amorphous Ga-Zn oxide (Ga:Zn = 2:1), Ga atom (bonded to 4 O; 3.26 Å from the defect) at an O vacancy holding two H (charge +2; as one H on metal and a hydroxyl; the missing O was bonded to 2 Ga and 1 Zn; nearest metals Ga at 1.8 Å, Ga at 1.9 Å, Zn at 3.2 Å, Ga at 3.4 Å and Ga at 3.5 Å) by r2SCAN (remark: not checked against measurements; a learned potential made the glass; without the cell's charged background, about 0.2 eV higher per unit of positive charge; with the core hole its sign may differ) => Ga 1s XPS binding energy shift (initial-state approximation) referenced to the mean of all Ga sites in the defect-free film 0.01 eV, initial-state ΔBE(Ga 1s) vs. the same atom without the defect 0.40 eV
a-InGaZnO (In:Ga:Zn = 3:2:1), Ga atom (bonded to 5 O; 3.81 Å from the defect) at an O vacancy holding two H (charge 0; as two H on metals; the missing O was bonded to 2 In and 1 Ga; nearest metals Ga at 2.0 Å, In at 2.0 Å, In at 2.2 Å, Ga at 3.2 Å and Ga at 3.4 Å) by r2SCAN (remark: not checked against measurements; a learned potential made the glass; with the core hole its sign may differ) => Ga 1s XPS binding energy shift (initial-state approximation) referenced to the mean of all Ga sites in the defect-free film -0.12 eV, initial-state ΔBE(Ga 1s) vs. the same atom without the defect 0.00 eV